First-principles data

According to r2SCAN with semicore states, a Ga atom (bonded to 4 O at 1.80 to 1.88 Å) in amorphous indium gallium zinc oxide with an atomic ratio of In:Ga:Zn = 2:1:2 (defect-free quenched configuration #4) (remark: such values missed their lab check; a learned potential made the glass) has a ⁷¹Ga QCC (C_Q) of -16.6 MHz.

According to r2SCAN meta-GGA, a Ga atom (bonded to 4 O at 1.83 to 1.87 Å) in amorphous indium gallium zinc oxide with an atomic ratio of In:Ga:Zn = 2:2:1 (defect-free quenched configuration #6) (remark: such values missed their lab check; a learned potential made the glass) has a ⁷¹Ga QCC (C_Q) of 14.8 MHz and a quadrupolar asymmetry parameter η_Q of 0.35.

At the HSE06 on r2SCAN geometries level, a Ga atom (bonded to 4 O at 1.83 to 1.89 Å) (the highest in coupling of 3 such) in amorphous indium gallium zinc oxide with an atomic ratio of In:Ga:Zn = 2:1:1 (defect-free quenched configuration #6) (remark: such values missed their lab check; a learned potential made the glass) shows a ⁷¹Ga QCC (C_Q) of 19.5 MHz.

At the r2SCAN meta-GGA level, a Ga atom (bonded to 4 O; 3.61 Å from the defect) at interstitial H (charge -1; as H on metal; nearest metals Ga at 1.5 Å, Ga at 3.6 Å, Ga at 3.6 Å and Zn at 3.9 Å) in amorphous InGaZnO4 of low density (4.75 g/cm³) (remark: such values missed their lab check; a learned potential made the glass; usually not the lowest form at this charge) shows a ⁷¹Ga QCC (C_Q) of 9.8 MHz and a quadrupolar asymmetry parameter η_Q of 0.73.

At the r2SCAN meta-GGA level, a Ga atom (bonded to 4 O; 3.99 Å from the defect) at interstitial H (charge -1; as a hydroxyl; nearest metals Zn at 2.4 Å, Ga at 2.4 Å, Ga at 2.9 Å, Ga at 3.1 Å and Ga at 3.6 Å) in amorphous Ga-Zn oxide (Ga:Zn = 5:1) (remark: such values missed their lab check; a learned potential made the glass; metals trap two of the electrons, and in HSE06 such forms are almost never as stable as charge +1; includes a lasting rearrangement of the glass) shows a ⁷¹Ga QCC (C_Q) of -18.6 MHz and a quadrupolar asymmetry parameter η_Q of 0.82.

According to r2SCAN meta-GGA, a Ga atom (bonded to 4 O; 3.80 Å from the defect) at an O vacancy holding one H (charge -1; as H on metal; the missing O was bonded to 3 In; nearest metals In at 1.5 Å, In at 2.2 Å, Ga at 2.5 Å, In at 2.7 Å and In at 3.5 Å) in amorphous indium gallium zinc oxide with an atomic ratio of In:Ga:Zn = 3:1:2 (remark: such values missed their lab check; a learned potential made the glass; it may ionize in a larger cell; metals trap two of the electrons, and in HSE06 such forms are almost never as stable as charge +1; includes a lasting rearrangement of the glass; the sign means little, as η is near 1) has a ⁷¹Ga QCC (C_Q) of 17.6 MHz and a quadrupolar asymmetry parameter η_Q of 1.

According to r2SCAN meta-GGA, a Ga atom (bonded to 5 O; 2.49 Å from the defect) at interstitial H (charge +1; as a hydroxyl; nearest metals In at 2.4 Å, Ga at 2.5 Å, In at 2.6 Å, Ga at 3.0 Å and Ga at 3.4 Å) in amorphous InGaO_x (In/Ga = 1/5) (remark: such values missed their lab check; a learned potential made the glass) has a ⁷¹Ga QCC (C_Q) of 17.0 MHz and a quadrupolar asymmetry parameter η_Q of 0.07.

At the HSE06 on r2SCAN geometries level, a Ga atom (neighbours O at 1.82, 1.83 and 1.88 Å; H at 1.54 Å; nearest metal Ga at 2.95 Å; 1.54 Å from the defect) at an O vacancy holding one H (charge -1; as H on metal; the missing O was bonded to 1 In and 2 Ga; nearest metals Ga at 1.8 Å, Ga at 1.8 Å, In at 2.1 Å, Ga at 3.6 Å and Ga at 3.6 Å) in amorphous indium gallium zinc oxide with an atomic ratio of In:Ga:Zn = 2:3:1 (remark: such values missed their lab check; a learned potential made the glass; it may ionize in a larger cell; metals trap two of the electrons, and in HSE06 such forms are almost never as stable as charge +1) shows a ⁷¹Ga QCC (C_Q) of -15.9 MHz and a quadrupolar asymmetry parameter η_Q of 0.76.

At the LAK on r2SCAN geometries level, a Ga atom (bonded to 5 O; 2.44 Å from the defect) at interstitial H (charge -1; as H on metal; nearest metals Ga at 1.6 Å, Ga at 2.4 Å, Ga at 2.6 Å, Ga at 2.9 Å and Ga at 2.9 Å) in amorphous-phase Ga₂O₃ (remark: such values missed their lab check; a learned potential made the glass; the structure isn't a minimum in HSE06; usually not the lowest form at this charge) shows a ⁷¹Ga QCC (C_Q) of 19.2 MHz.

At the r2SCAN meta-GGA level, a Ga atom (neighbours O at 1.85, 1.89, 1.91 and 2.03 Å; H at 1.67 Å; nearest metal Ga at 2.79 Å; 1.67 Å from the defect) at an O vacancy holding one H (charge -1; as H on metal; the missing O was bonded to 2 In and 2 Ga; nearest metals Ga at 2.0 Å, In at 2.1 Å, In at 2.2 Å, Ga at 2.2 Å and In at 3.5 Å) in amorphous indium gallium zinc oxide with an atomic ratio of In:Ga:Zn = 3:2:1 (remark: such values missed their lab check; a learned potential made the glass; metals trap two of the electrons, and in HSE06 such forms are almost never as stable as charge +1) shows a ⁷¹Ga QCC (C_Q) of 10.3 MHz and a quadrupolar asymmetry parameter η_Q of 0.68.

According to LAK on r2SCAN geometries, a Ga atom (bonded to 4 O; 3.72 Å from the defect) at interstitial H (charge +1; as a hydroxyl; nearest metals Zn at 2.3 Å, Zn at 2.4 Å, In at 2.7 Å, In at 2.8 Å and Ga at 2.9 Å) in amorphous indium gallium zinc oxide with an atomic ratio of In:Ga:Zn = 4:2:3 (remark: such values missed their lab check; a learned potential made the glass; the structure isn't a minimum in HSE06; includes a lasting rearrangement of the glass) has a ⁷¹Ga QCC (C_Q) of -9.6 MHz.

According to r2SCAN meta-GGA, a Ga atom (bonded to 4 O; 2.77 Å from the defect) at an O vacancy (charge +2; the missing O was bonded to 2 In and 1 Ga; nearest metals In at 2.4 Å, Ga at 2.6 Å, Ga at 2.8 Å, In at 3.0 Å and Ga at 3.2 Å) in amorphous indium gallium zinc oxide with an atomic ratio of In:Ga:Zn = 1:2:1 (remark: such values missed their lab check; a learned potential made the glass) has a ⁷¹Ga QCC (C_Q) of 19.6 MHz and a quadrupolar asymmetry parameter η_Q of 0.40.